DFT results

[r²SCAN] RhAu5Zn6 (No. 71): mean interband ε2 from 800 to 2500 nm = 40